Formula & System & Theory & Remark & Log10 of the rate constant of the reaction from the adsorbed state in s⁻¹ (250 °C) \\
\hline
amorphous SiO2 with 4.1 OH per nm² & reaction HCOOH → O2CH* + H* (by O-H scission, opening one of the surface's Si-O bonds), 1.45 nm² cell, gas at 10 Pa & transition-state theory on HSE06-D3(BJ)//r²SCAN+rVV10 & r2SCAN+rVV10 missed its lab check on sticking probabilities; a lower path may exist; one patch of a glass that a learned potential made; the slab has a lower form; with estimated vibrations & -0.1 \\
a-HfO$_2$ with a surface OH coverage of 6.7 per nm² & reaction O-[C4H12NSi]* + Hf(NEtMe)4 → O-Hf(NEtMe)3* + [C4H12NSi]NEtMe (Hf(NEtMe)4 = tetrakis(ethylmethylamido)hafnium) at a full inhibitor layer of bis(dimethylamino)dimethylsilane (bound by SiMe2(NMe2)2 + H* → SiC4H12N* + C2H7N; 1.7 per nm²), less one molecule per cell,, supercell area 1.19 nm², p$_{gas}$ = 10 Pa & transition-state theory on rev-vdW-DF2//r²SCAN+rVV10 & not checked against measurements; crowded by its periodic images; from a constrained structure, not a true saddle; one patch of a glass that a learned potential made; with estimated vibrations & -3.3 \\
amorphous Si$_3$N$_4$, surface groups: 4.3 NH$_2$/nm² + 4.3 NH/nm² & reaction N-H* + Ru(PhEt)(Et-chd) → N-Ru(Et-chd)(PhEt·H)* (Ru(PhEt)(Et-chd) = (1-ethyl-1,4-cyclohexadiene)(ethylbenzene)ruthenium) at a full inhibitor layer of acetylacetone (enol) (bound by Hacac + NH2* → C5H7O2* + NH3; 3.4 per nm²), supercell area 1.16 nm², p$_{gas}$ = 10 Pa & transition-state theory on HSE06-D3(BJ)//r²SCAN+rVV10 & not checked against measurements; crowded by its periodic images; from a constrained structure, not a true saddle; its edge-sharing tetrahedra may be unusually reactive; one patch of a glass that a learned potential made; the slab has a lower form; with estimated vibrations & -69.8 \\
a-Al$_2$O$_3$ with a surface OH coverage of 7.2 per nm² & reaction [C2H3O2]* + AlMe3 → Me* + [C2H3O2]AlMe2* (AlMe3 = trimethylaluminium) at a full inhibitor layer of acetic acid (bound by AcOH + OH* → C2H3O2* + H2O; 5.4 per nm²), less one molecule per cell,, supercell area 1.11 nm², p$_{gas}$ = 10 Pa & transition-state theory on HSE06-D3(BJ)//r²SCAN+rVV10 & not checked against measurements; one patch of a glass that a learned potential made; the reference layer relaxed to a lower form; the slab has a lower form; with estimated vibrations & -6.4 \\